First-principles data

Q: What does r2SCAN+rVV10 give for orthorhombic NaPtAlO4 [Imma]?
A: The compression modulus is 174 GPa.